Calculations on monoclinic Al2Se3 (aluminium selenide) [Cc, no. 9] with r²SCAN yield a strongest infrared line of 297 cm-1, a strongest infrared line's intensity of 475 km/mol, a total infrared intensity of 1792 km/mol and a highest polar longitudinal frequency of 440 cm-1.
With r²SCAN, we obtain for trigonal LaAlIrO6 [P-31c, no. 163] a mean on site force constant (La) of 130 N/m, a mean on site force constant (Al) of 282 N/m, a mean on site force constant (Ir) of 777 N/m and a mean on site force constant (O) of 224 N/m.
Calculations on mobile electrons in orthorhombic BaLa2TiN4 [Cmcm, no. 63] with r2SCAN with spin–orbit coupling yield a Seebeck coefficient at 600 K (doping 1e+18 per cm³) of -594 μV/K, a Seebeck coefficient at 600 K (doping 1e+19 per cm³) of -398 μV/K, a Seebeck coefficient at 600 K (doping 1e+20 per cm³) of -215 μV/K and a Seebeck coefficient at 600 K (doping 1e+21 per cm³) of -69 μV/K.
With r²SCAN, we obtain for BaSrHf2O6 [I-42m] an energy above hull of 14 meV/atom, a cohesive energy of 7.00 eV/atom, a density of 7.96 g/cm³ and a formation energy with spin-orbit coupling of -3.637 eV/atom.
Calculations on orthorhombic InTaO4 (indium orthotantalate) [Pnc2, no. 30] with r²SCAN (remark: signs depend on the cell's orientation) yield a Pockels coefficient (r33) of 6.90 pm/V, a Pockels coefficient (r42) of 4.58 pm/V, a Pockels coefficient (r13) of 2.81 pm/V, a Pockels coefficient (r23) of 2.53 pm/V and a Pockels coefficient (r51) of 1.93 pm/V.
Calculations on α-arsenic(III) telluride [C2/m, no. 12] with r2SCAN+rVV10 and r2SCAN yield a mean electronic permittivity of 29.61.
Calculations on valence-band holes in orthorhombic CdGaON [Pca21, no. 29] with r2SCAN with spin–orbit coupling (remark: The undoped crystal's own electrons and holes change the coefficient by 10 μV/K or more up to 10¹⁸ per cm³ at 900 K, and the second set's often at heavier doping and lower temperature too. Those values hang on the gap, and on giving electrons and holes the same relaxation time. r2SCAN usually makes a gap too narrow. HSE06 gives these bands a gap of 1.64 eV) yield a Seebeck coefficient at 600 K (doping 1e+18 per cm³) of 701 μV/K, a Seebeck coefficient at 600 K (doping 1e+19 per cm³) of 504 μV/K, a Seebeck coefficient at 600 K (doping 1e+20 per cm³) of 308 μV/K and a Seebeck coefficient at 600 K (doping 1e+21 per cm³) of 126 μV/K.
With r²SCAN, we obtain for YCuF6 [R-3] a rms displacement along one axis at 0 K (Y) of 0.040 Å, a rms displacement along one axis at 0 K (Cu) of 0.039 Å and a rms displacement along one axis at 0 K (F) of 0.067 Å.
With r²SCAN, we obtain for tetragonal BaC4O4 (barium squarate) [I4/mcm, no. 140] a formation energy of -1.3 eV per atom.
With r²SCAN, we obtain for La3BeVS7 [P63] (at 600 K) a cubic forces at classical thermal displacements percent of harmonic of 26, a four phonon percent of heat carrying phonons scattering of 9 and a tunnelling percent of conductivity of 27.
Calculations on triclinic MnIn(BO3)2 [P-1, no. 2] with r2SCAN+U (remark: without LO-TO splitting) yield a highest zone-center phonon frequency of 1289 cm⁻¹.
With r²SCAN, we obtain for monoclinic MgSeO3·2H2O [P21/c, no. 14] a rms displacement along one axis at 298 K (Mg) of 0.091 Å, a rms displacement along one axis at 298 K (H) of 0.168 Å, a rms displacement along one axis at 298 K (Se) of 0.086 Å and a rms displacement along one axis at 298 K (O) of 0.111 Å.
Calculations on trigonal BaCoOsO6 [P312, no. 149] (at 300 K) with r2SCAN+U yield a frequency below which heat is carried (50%) of 58 cm-1 and a frequency below which heat is carried (90%) of 175 cm-1.
Calculations on cubic Co4SnS8 [F-43m, no. 216] with r²SCAN yield an electronic permittivity of 13.4, an ionic permittivity of 0.72, a refractive index of 3.65, a birefringence of 0.000, a reflectance below the gap of 0.325 and an electronic polarisability of 44.4 Å³ per formula unit.
With HSE06 with spin–orbit coupling, we obtain for half-Heusler LiAlSi a undoped Seebeck coefficient (300 K) of 30 μV/K, a undoped Seebeck coefficient (600 K) of 39 μV/K and a undoped Seebeck coefficient (900 K) of 39 μV/K.
With HSE06 with spin–orbit coupling, we obtain for valence-band holes in monoclinic VSbO5 [C2/c, no. 15] a Seebeck coefficient at 900 K (doping 1e+18 per cm³) of 814 μV/K, a Seebeck coefficient at 900 K (doping 1e+19 per cm³) of 616 μV/K, a Seebeck coefficient at 900 K (doping 1e+20 per cm³) of 417 μV/K and a Seebeck coefficient at 900 K (doping 1e+21 per cm³) of 217 μV/K.